First-principles data

Formula  Space group  Case  Theory  Result
MgNbCo2  P4/mmm  on the lattice of MgNbPt2  r2SCAN+SOC  density of states within about 0.2 eV of the Fermi energy 0.867 states/eV per atom
Lu3FeSb  Pm-3m  -  HSEsol  density of states within about 0.2 eV of the Fermi energy 0.811 states/eV per atom; GH 23.79 GPa; Young's modulus E in the Hill approximation 63.79 GPa; ν_VRH 0.341; vL (polycrystal) 3.186 km s⁻¹; polycrystalline shear wave velocity 1.567 km s⁻¹
InB3P2Sb2  Cmm2  -  DFT-r2SCAN  density of states within about 0.2 eV of the Fermi energy 0.418 states/eV per atom
MoRu2Ni  P-6m2  at 4.5 GPa  vdW-DF-cx  density of states within about 0.2 eV of the Fermi energy 1.306 states/eV per atom; average band velocity magnitude at EF 3.122 10⁵ m/s
Ti3NbCN3  R3m  -  DFT-HSE06  density of states within about 0.2 eV of the Fermi energy 0.284 states/eV per atom
Lu2S  P63mc  -  rMS-RPBEl  density of states within about 0.2 eV of the Fermi energy 0.802 states/eV per atom
ScPtPd2  P4/mmm  at 10 GPa  WC+SOC  density of states within about 0.2 eV of the Fermi energy 0.721 states/eV per atom; average band velocity magnitude at EF 3.602 10⁵ m/s
Y2HfO3  I4/mmm  on the lattice of Y2HfN3  HISS  density of states within about 0.2 eV of the Fermi energy 0.212 states/eV per atom
cubic BaFeO3  -  at 6 GPa  DFT-HSE06  density of states within about 0.2 eV of the Fermi energy 0.086 states/eV per atom; spin polarisation of the electronic states near the Fermi level 100 %; maximum atom-resolved spin moment 3.671 μ_B
WSnS2Se2  P-3m1  on the lattice of VSnS2Se2  BEEF-vdW  density of states within about 0.2 eV of the Fermi energy 0.280 states/eV per atom
La4NiAl3  Pmm2  -  SG4  density of states within about 0.2 eV of the Fermi energy 1.086 states/eV per atom
YScAg  I4mm  -  LAK  density of states within about 0.2 eV of the Fermi energy 1.546 states/eV per atom; average band velocity magnitude at EF 2.105 10⁵ m/s
Si4C3Ge  P-43m  at 3 GPa  DFT-PBEsol  density of states within about 0.2 eV of the Fermi energy 0.146 states/eV per atom
W2Nb  Cmcm  +2.4% biaxial strain in the (100) plane, other dimensions held  DFT-PBEsol  density of states within about 0.2 eV of the Fermi energy 0.451 states/eV per atom; E_strain 35.34 meV/atom; average in-plane normal stress (+ tensile, − compressive) 13.75 GPa
Ti2Cd  I4/mmm  on the lattice of Ti2Ir  DFT-r2SCAN  density of states within about 0.2 eV of the Fermi energy 0.735 states/eV per atom; average band velocity magnitude at EF 3.331 10⁵ m/s
BaPt4In  F-43m  -  LDA (VWN)  density of states within about 0.2 eV of the Fermi energy 0.313 states/eV per atom